Calculations on NaAcPH (P4/nmm) with SevenNet-0 (machine-learned potential) (remark: without LO-TO splitting) yield a highest Γ-point phonon frequency of 967 cm^-1.

With MACE-MPA-0 (machine-learned potential), we obtain for TaMn<sub>4</sub>Ru (F-43m) (+2% biaxial strain in the (111) plane) (remark: without LO-TO splitting) a highest Γ-point phonon frequency of 151 cm^-1.

With Tersoff (force field), we obtain for ordered Ge<sub>0.875</sub>Si<sub>0.125</sub> (Cm) (+2.25% shear strain between [100] and [010]) (remark: without LO-TO splitting) a highest Γ-point phonon frequency of 423 cm^-1.

Calculations on MgCdGe<sub>2</sub>P<sub>4</sub> (I-4) with PBEsol (remark: without LO-TO splitting) yield a highest Γ-point phonon frequency of 379 cm^-1.